First-principles data

Formula; Space group; System; Method; Remark; Result
wurtzite AlN; P63mc; Li on Al's site next to Si on Al's site, charge 0, spin 1/2, about C1 symmetry, nucleus: N with 4 Al at 1.89 to 1.90 Å, 2.88 Å from the atom with the most spin; PBEsol on HSE06 geometries; -; "isotropic ¹⁴N hyperfine coupling a 2.49 MHz; axial ¹⁴N hyperfine coupling b (A∥ = a + 2b) 2.51 MHz; quadrupole coupling eQVzz/h of ¹⁴N 0.29 MHz; net spin on the atom (in its Voronoi cell) 0.047 electrons"
SiH3(NMe2) adsorbed on hydroxylated monoclinic ZrO2(001), with 7.5 bridging OH per nm²; -; coverage 0.93 per nm², reacted: SiC2H10N (with H from the surface, on O and Zr); rev-vdW-DF2//r2SCAN+rVV10; "not checked against measurements; other products may be lower"; reactive adsorption energy from the gas (negative if exothermic) -1.07 eV